Simulation summary

crystal & symmetry & system & method & remark & result \\
\hline
Ag3SbTe4(021) surface & C2/m, #12 & top layer Te, then Ag3SbTe2 & r2SCAN+rVV10 & - & work function 4.84 eV \\
tetragonal double perovskite barium yttrium tantalate & - & substitutional nitrogen on the oxygen site, atomic position 4e: 0, 0, 0.26 & DD-RSH-CAM & further charges may be stable & transition level above valence band (+3/+2) 1.73 eV; transition level below conduction band (+3/+2) 4.59 eV; transition level above valence band (+2/+1) 2.54 eV; transition level below conduction band (+2/+1) 3.78 eV; transition level above valence band (+1/0) 2.56 eV; transition level below conduction band (+1/0) 3.76 eV \\